Calculated properties

* CdI2, sheet: PBE+D3 theoretical VBM–CBM gap 2.46 eV
* Ba₂IrO₄ [I4/mmm, #139]: r2SCAN average volume per atom 15.4 Å3/atom
* ClPZr [P3m1, #156], ε_biax = +1.6% in the (0001) plane, all other strains zero: HSE06@PBE theoretical smallest valence-to-conduction band gap at the same k-point 2.823 eV
* I₂Mg, atomically thin sheet: PBEsol (remark: without LO-TO splitting) highest Γ-point phonon frequency 321 cm-1
* CaB2SnO6 [R-3], at 3 GPa: PBEsol (remark: without LO-TO splitting) highest Γ-point phonon frequency 1237 cm-1
* ordered W₀.₅Mo₀.₅S₀.₅Se₁.₅ [P3m1, #156], [11̄00]–[112̄0] shear strain: +3%: GFN1-xTB (tight binding) harmonic average of the effective mass of holes over crystal directions 0.686 mₑ, energy relative to the unstrained structure 3.459 meV/atom, tangential stress 1.970 GPa
* SnGeO2 [Imma]: r²SCAN+rVV10 total energy with respect to the P4/nmm-ordered phase -10.94 meV/atom
* ordered Hf₁.₅Ti₁.₅N₂ [R32, #155]: r2SCAN average volume per atom 12.5 Å3/atom
* SiGe [Pm], +2% biaxial strain in the (001) plane: GFN1-xTB (tight binding) average volume per atom 23.8 Å3/atom
* CaF₄Sn [P2₁, #4]: PBE mass density 3.617 g cm⁻³, cell parameter a 5.442 angstrom, length of lattice vector b 5.283 angstrom, c 7.497 angstrom, lattice angle β of the conventional cell 90.37 degrees, average of the 6 shortest interatomic distances from the Ca site 2.305 angstrom
* CaCl₂ [P4₂/mnm, #136], 3 GPa: r2SCAN cell parameter a 6.243 angstrom, c 4.091 angstrom, mass density 2.312 g cm⁻³, average distance from each atom to its closest neighbor 2.665 angstrom, shortest center-to-vertex distance in the Cl coordination polyhedron 2.665 angstrom, largest Cl–ligand distance in the first coordination shell 2.691 angstrom; vs observed: CaCl2 (Pnnm) at ambient pressure: density = 2.1 g/cm³ (298 K)
* ordered In₀.₅Al₀.₅N [P3m1, #156], (0001)-plane biaxial strain: +1.6%: PBE0 theoretical VBM–CBM gap 2.79 eV; vs observed: In0.5Al0.5N (alloy, wurtzite, P63mc): optical gap = 2.56 eV (film, sputtered on sapphire, degenerate n-type 10^20-10^21 cm-3, Burstein-Moss shifted)
* GeSb₂Se₂Te₂ [Imm2, #44], 2 GPa: PBEsol average volume per atom 27.4 Å3/atom
* ordered In₀.₇₅Sc₀.₂₅N [Pm, #6]: PBE theoretical VBM–CBM gap 0.78 eV
* CoSi₂TaZr [I4̄m2, #119], (001)-plane biaxial strain: -2%: PBEsol theoretical VBM–CBM gap 0.00 eV
* MoSe₂, atomically thin sheet, -0.5% in-plane biaxial strain: HSE06@PBE electron affinity (EA) 3.40 eV
* Si5GeP8 [Pm], +3% biaxial strain in the (010) plane, other dimensions held: PBE average distance from each atom to its closest neighbor 2.285 angstrom, shortest center-to-vertex distance in the Ge coordination polyhedron 2.360 angstrom, largest Ge–ligand distance in the first coordination shell 2.435 angstrom
* KO₃PdY [Imm2, #44], same cell size and shape as KYCuO₃: revPBE theoretical VBM–CBM gap 0.88 eV
* HfN₈Si₅ [I4̄, #82]: PBEsol cell parameter a 6.679 angstrom, c 6.586 angstrom, mass density 4.871 g cm⁻³, average distance from each atom to its closest neighbor 1.758 angstrom
* AlCoRuSn [P4mm, #99], ε_biax = +2% in the (001) plane, all other strains zero: PBEsol magnetic moment 0.09 Bohr magnetons per atom
* Ti3V3Al2C4 [P3m1]: r2SCAN DOS within ~0.4 eV of E_F 0.414 states/eV per atom
* InNaO₂ [R3̄m, #166], +2% strain applied along the [112̄0] axis: MACE-MPA-0 (machine-learned potential) average volume per atom 13.1 Å3/atom
* ordered WS₁.₂₅Se₀.₇₅ [Pm, #6], (001)-plane biaxial strain: -0.5%: PBE+D3(BJ) theoretical smallest valence-to-conduction band gap at the same k-point 1.105 eV
* anatase-type O₂Zr [I4₁/amd, #141], (001)-plane biaxial strain: +1.5%: PBE energy relative to the unstrained structure 4.899 meV/atom, avg. in-plane stress (+ = tension) 3.644 GPa
* ordered GaTe₀.₂₅Se₀.₅S₀.₂₅ [P3m1, #156], (0001)-plane biaxial strain: -1.5%: PET-MAD-S 1.6+D3(BJ) (machine-learned potential) energy relative to the unstrained structure 4.273 meV/atom, avg. in-plane stress (+ = tension) -1.847 GPa
* O₁₀Ta₃V [Pm, #6]: PBEsol ΔE_f -2.72 eV per atom
* C₃Ti₄ [R3̄m, #166], (101̄0)-plane biaxial strain: +3%: PBEsol cell parameter a 3.431 angstrom, c 24.95 angstrom, mass density 4.305 g cm⁻³, average distance from each atom to its closest neighbor 2.061 angstrom, shortest center-to-vertex distance in the C coordination polyhedron 2.023 angstrom, largest C–ligand distance in the first coordination shell 2.260 angstrom
* MnNbAs2 [P-3m1], -1% biaxial strain in the (0001) plane: r2SCAN DOS within ~0.2 eV of E_F 0.654 states/eV per atom, average Fermi velocity 3.498 10⁵ m/s, spin polarization ratio near the Fermi energy -30.91 %, maximum spin magnetic moment on a single atom 2.943 μB
* GaIn₂O₆Y [R3, #146], -1% strain applied along the [11̄00] axis: PBE average volume per atom 12.7 Å3/atom
* EuN₂Sn [P3m1, #156], (0001)-plane biaxial strain: +0.8%: PBE average volume per atom 18.5 Å3/atom
* Al₂InN₃ [P3m1, #156]: PBEsol (remark: doubtful) average electronic part of the relative permittivity 5.918
* Ni₂Th [Fd3̄m, #227]: PBEsol (remark: without LO-TO splitting) highest Γ-point phonon frequency 251 cm-1